Simulation summary

formula  symmetry  method  volume per atom [Å³ per atom]
LiCdBSe3  Cc  r²SCAN+rVV10  22.8